Crystal	Case	Theory	Remark	Result
reaction Al(CH3CH(CH2)CH3)2(acac)* → Al(CH3CH(CH2)CH3)2* + acac* on Al/Cu-terminated η2-CuAl(001) (axes b < c < a)	acac: acetylacetonate	rev-vdW-DF2	this method puts whole depositions too far uphill	ΔE of reaction with adsorbates at infinite separation 0.85 eV
surface reaction CH₃CHCH_ads → CH₂CHCH_ads + H_ads on single-crystal Ir(100)	-	RPBE//rev-vdW-DF2	not checked against measurements	ΔE of reaction with adsorbates at infinite separation -0.39 eV
F-covered Ta(110) (7.3 F atoms per nm² on the terrace)	etch step *TaF3 + *F → TaF4(g) (the Ta is an adatom, and takes F from the terrace), 1.23 nm² cell	rev-vdW-DF2//r2SCAN+rVV10	not checked against measurements; its electronic state is in doubt; the open-shell product is less sure	energy of reaction with the products at infinite separation 2.30 eV
cyclo[CH₂CH₂CH₂CH₂CH₂CH₂CHCH]* dissociating to cyclo[CH₂CH₂CH₂CHCH₂CH₂CHCH]* + H* on the θ-phase CuAl₂(101) surface with Al/Cu termination	-	optB88-vdW//rev-vdW-DF2	not checked against measurements	ΔE of reaction with adsorbates at infinite separation 0.24 eV